Calculated properties

Calculations on Mg2In (space group P-62m) with DFT (PBEsol) yield an electron-phonon-coupling-weighted log-average phonon energy of 10.5 meV, a defect-free London length λ_L of 37 nm, a ξ_clean of 3304 nm and an electron–phonon coupling constant times mean square phonon energy of 104 meV².
Calculations on La3IrPt2Sn3 (space group P-62m) with DFT (PBEsol) yield an electron-phonon-coupling-weighted log-average phonon energy of 11.5 meV and an electron–phonon coupling constant times mean square phonon energy of 36 meV².
With DFT (PBEsol), we obtain for BiPtTe (space group P213) an electron-phonon-coupling-weighted log-average phonon energy of 8.1 meV, a defect-free London length λ_L of 62 nm, a ξ_clean of 542 nm, a spread of SC gap Δ(k) over the FS of 73 % and an electron–phonon coupling constant times mean square phonon energy of 57 meV².
Calculations on RaAu2 (space group P6/mmm) with DFT (PBEsol) yield an electron-phonon-coupling-weighted log-average phonon energy of 6.0 meV and an electron–phonon coupling constant times mean square phonon energy of 13 meV².
With DFT (PBEsol), we obtain for La2Al (space group I4/mcm) an electron-phonon-coupling-weighted log-average phonon energy of 6.7 meV, a defect-free London length λ_L of 80 nm, a ξ_clean of 38 nm, a spread of SC gap Δ(k) over the FS of 42 % and an electron–phonon coupling constant times mean square phonon energy of 93 meV².
With DFT (PBEsol), we obtain for CaLaSi4 (space group P6/mmm) an electron-phonon-coupling-weighted log-average phonon energy of 12.0 meV, a defect-free London length λ_L of 54 nm, a ξ_clean of 141 nm, a spread of SC gap Δ(k) over the FS of 26 % and an electron–phonon coupling constant times mean square phonon energy of 408 meV².
With DFT (PBEsol), we obtain for LaTh2 (space group P4/nmm) an electron-phonon-coupling-weighted log-average phonon energy of 8.3 meV, a defect-free London length λ_L of 51 nm, a ξ_clean of 161 nm, a spread of SC gap Δ(k) over the FS of 23 % and an electron–phonon coupling constant times mean square phonon energy of 57 meV².
Calculations on ZrCu4Ag (space group F-43m) with DFT (PBEsol) yield an electron-phonon-coupling-weighted log-average phonon energy of 16.5 meV, a defect-free London length λ_L of 59 nm, a ξ_clean of 339 nm, a spread of SC gap Δ(k) over the FS of 47 % and an electron–phonon coupling constant times mean square phonon energy of 159 meV².
With DFT (PBEsol), we obtain for SrGa2Si (space group Cmcm) an electron-phonon-coupling-weighted log-average phonon energy of 14.5 meV, a defect-free London length λ_L of 57 nm, a ξ_clean of 2591 nm and an electron–phonon coupling constant times mean square phonon energy of 158 meV².
With DFT (PBEsol), we obtain for NbRh (space group P4/mmm) an electron-phonon-coupling-weighted log-average phonon energy of 13.4 meV, a defect-free London length λ_L of 34 nm, a ξ_clean of 91 nm, a spread of SC gap Δ(k) over the FS of 58 % and an electron–phonon coupling constant times mean square phonon energy of 207 meV².
With DFT (PBEsol), we obtain for ThBeGa2B (space group I4mm) an electron-phonon-coupling-weighted log-average phonon energy of 23.3 meV, a defect-free London length λ_L of 49 nm, a ξ_clean of 1324 nm and an electron–phonon coupling constant times mean square phonon energy of 424 meV².
Calculations on CeCo2B2C (space group I4/mmm) with DFT (PBEsol) yield an electron-phonon-coupling-weighted log-average phonon energy of 24.0 meV and an electron–phonon coupling constant times mean square phonon energy of 346 meV².